Calculations on a sheet of Hf2ZrS4Se2 (space group #8) (layer count 2) with r2SCAN+D3(BJ) (remark: doubtful) yield an E_vac − E_VBM of 6.2 eV.

With HSEsol, we obtain for a (001)-oriented K2MgH4 surface (space group #139) (t_film = 13.4 Å) an E_vac − E_VBM of 4.2 eV.